Computed values

gaseous MoO2(acac)2, name: bis(acetylacetonato)dioxomolybdenum; G0W0@ωB97X-D3(BJ)//ωB97X-D3(BJ) (remark: not checked against measurements); electron binding energy of occupied level 1, numbered downward from the highest with degenerate levels taken together: 9.0 eV; electron binding energy of occupied level 2, numbered downward from the highest with degenerate levels taken together: 10.0 eV; electron binding energy of occupied level 3, numbered downward from the highest with degenerate levels taken together: 10.3 eV; electron binding energy of occupied level 4, numbered downward from the highest with degenerate levels taken together: 11.0 eV; electron binding energy of occupied level 5, numbered downward from the highest with degenerate levels taken together: 11.3 eV; electron binding energy of occupied level 6, numbered downward from the highest with degenerate levels taken together: 11.8 eV
Ca/Ta co-doped tetragonal HfO2 (P42/nmc) with 6.25% Ca and 12.5% Ta on the cation sites, stress-free, one quasi-random Hf26Ta4Ca2O64 cell; r2SCAN (remark: the same calculation in r2SCAN+rVV10 missed its lab check; the tetragonal cell is distorted, and is tetragonal only on average); energy above the polar orthorhombic phase (Pca2_1): 39.0 meV per formula unit